B2GP-PLYP-D3(BJ)//ωB97X-D3(BJ) predicts that the gas-phase dissociative electron attachment e⁻ + CoI(CO)2 → Co(CO)2 + I⁻ (remark: not checked against measurements; the double hybrid and the other functionals disagree; spin-contaminated) has a thermochemical reaction threshold ΔE(0 K) of -1.02 eV.

r2SCAN-D4//ωB97X-D3(BJ) gives In(SiH₃)₂⁻ formation through loss of neutral SiH₃ in DEA to gaseous In(SiH₃)₃ (remark: not checked against measurements) a thermochemical reaction threshold ΔE(0 K) of 0.46 eV.

rev-vdW-DF2//r2SCAN+rVV10 gives an inhibitor layer of acetylacetone (enol) (bound by Hacac + NH2* → C5H7O2* + NH3) on amorphous Si₃N₄ surface with 4.3 NH₂ nm⁻² and 4.3 NH nm⁻² (1.16 nm² surface unit cell) (remark: r2SCAN+rVV10 missed its lab check on layers' densities and losses; one patch of a glass that a learned potential made; the slab has a lower form; this layer may not form) a mean reaction energy of the molecules added between 0 and 0.9 per nm² of -0.37 eV, a mean reaction energy of the molecules added between 0.9 and 1.7 per nm² of -0.19 eV, a mean reaction energy of the molecules added between 1.7 and 2.6 per nm² of -0.35 eV, a mean reaction energy of the molecules added between 2.6 and 3.4 per nm² of 0.07 eV and a mean reaction energy of the molecules added between 3.4 and 4.3 per nm² of 2.01 eV.

PBEsol ΔSCF on r2SCAN+rVV10 geometries predicts that a C atom (bonded to O, and to Ru of the surface) of intact adsorbed CO on Ru(0001) with one hcp-bound O atom per four top-layer Ru atoms (2×2 periodicity) (at a coverage of 0.99/nm²) (remark: not checked against measurements) has a C 1s binding energy shift relative to C bonded to O in gas-phase CO (work function of the adsorbate-free surface added) of -5.45 eV.

PBE0-D3(BJ)//ωB97X-D3(BJ) predicts that the gas-phase ion-pair formation e⁻ + YBr2 → YBr⁺ + Br⁻ + e⁻ (remark: not checked against measurements) has a thermochemical reaction threshold ΔE(0 K) of 7.56 eV.

ωB97X-D3(BJ) predicts that gaseous XeF2 (name: xenon difluoride) has a zero-point energy of 0.097 eV.

r2SCAN + T-matrix and Boltzmann transport gives arsenic incorporated on the boron sublattice in zinc-blende boron phosphide ([defect] = 1×10²⁰ cm⁻³, q = +2, ignoring scattering from mobile carriers) (remark: this method missed its lab check on dopants that give free carriers) a loss of lattice thermal conductivity (LTC) at 300 K of 65 % and an additional thermal resistivity at 300 K of 3.9 m K/kW.

scalar-relativistic r2SCAN predicts that a two-atom system of uncharged C and Tl in free space (lowest electronic state found, relative to the separated-atom limit) (remark: not checked against measurements) has an E_int at R = 0.5 Å of 791.6 eV, an E_int at R = 0.6 Å of 445.6 eV and an E_int at R = 0.7 Å of 257.5 eV.

optB88-vdW//rev-vdW-DF2 gives CH₃NC(CH₃)NC* → CH₃CNCH₃* + CN* on Cu(111) (remark: not checked against measurements) a ΔE of reaction with adsorbates at infinite separation of 0.26 eV.

PBEsol + Landauer transport gives Mo substituting for Al at the Σ3 (112)[1-10] symmetric tilt grain boundary in CsCl-type NiAl (4.98 solute atoms per nm²) (remark: the same calculation in r2SCAN missed its lab check on pure metals' clean boundaries; may not be converged) a solute contribution to the specific grain boundary resistance of 1.05 fΩ m², a RA of 1.33 fΩ m², an electron reflection coefficient R (mean) of 58.3 % and an area-normalised Landauer conductance, G/A of 0.4375 ×10¹⁵ S/m².

HSE06 gives fluorine incorporated on the oxygen sublattice in sapphire (aluminum oxide) (charge 0, spin 1/2, about C2 symmetry, nucleus: Al with 6 O at 1.86 to 1.99 Å, 3.51 Å from the atom with the most spin, mean of 2 alike) (remark: this charge is never the stable one) an e²qQ/h of ²⁷Al of 2.07 MHz, a η_EFG of 0.33, a net spin within the atom's Voronoi cell of 0.004 electrons, a s contribution to the site's PAW-sphere spin magnetisation of 0.002 electrons and a PAW-sphere p spin population of the atom of 0.001 electrons.

LAK + Landauer transport gives the (10-12)[1-210] symmetric tilt grain boundary in hcp Os (remark: the same calculation in r2SCAN missed its lab check) a RA of 0.833 fΩ m², an electron reflection coefficient R (mean) of 54.2 % and an area-normalised Landauer conductance, G/A of 0.6506 ×10¹⁵ S/m².

rev-vdW-DF2//r2SCAN+rVV10 gives the reaction HfCp(NMe2)3 → Hf(C5H5)(NMe2)2* + NMe2* (HfCp(NMe2)3 = (cyclopentadienyl)tris(dimethylamido)hafnium) at a full inhibitor layer of diethyl sulfide (bound by Et2S → C2H5S* + C2H5*; 2.7 per nm²) on bare (110) face of tungsten (1.48 nm² surface unit cell) (remark: not checked against measurements; a product has no bond to the surface, and might desorb; the inhibitors move aside, over an unknown barrier) an adsorbed-product state energy with respect to the isolated reactants of 1.39 eV.

harmonic transition-state theory on r2SCAN+rVV10//rev-vdW-DF2 predicts that CH₃C(O)NC* → CH₃* + CNCO* on Co(0001) (remark: the same calculation in rev-vdW-DF2 missed its lab check on barriers) has a log10 of the forward rate constant in s⁻¹ at 200 °C of -6.5, a log10 of the forward rate constant in s⁻¹ at 300 °C of -3.2, a log10 of the forward rate constant in s⁻¹ at 400 °C of -0.9 and a log10 of the reverse rate coefficient in s⁻¹ per surface site at 300 °C, for unit coverages of the reacting species of 1.5.

r2SCAN gives interstitial O in amorphous In-Ga-Zn oxide (In:Ga:Zn = 1:2:1) (at a site where it rests at charge 0 as a peroxide ion, with O bonded to Ga at 1.89 Å, Zn at 2.09 Å, and O bonded to Zn at 2.03 Å, In at 2.16 Å) (remark: a learned potential made the glass; not checked against measurements, and a related check on crystals missed; the RPA puts such levels lower in energy; one site in one model) an E_c − ε(0/2-) of 0.99 eV.

LAK on r2SCAN geometries predicts that an O atom (bonded to 1 In and 2 Ga; 2.94 Å from the defect) at an O vacancy holding one H (charge +1; as H on metal; the missing O was bonded to 3 Ga; nearest metals Ga at 1.8 Å, Ga at 2.0 Å, Ga at 2.1 Å, Ga at 2.8 Å and Ga at 3.4 Å) in amorphous In-Ga-Zn-O (In:Ga:Zn = 1:4:1) (remark: such values missed their lab check; a learned potential made the glass) has a nuclear quadrupole coupling constant C_Q of ¹⁷O of 5.59 MHz.